Computed values

Calculations on the surface reaction Si2H6(a) → SiH3SiH2(a) + H(a) on the Si termination of HfSi(210) (unit cell axes b < c < a) with optB88-vdW//rev-vdW-DF2 (remark: the same calculation in rev-vdW-DF2 missed its lab check; an adsorbate has partly split) yield an E_TS − E_IS, with the adsorbed reactant as initial state of 0.51 eV.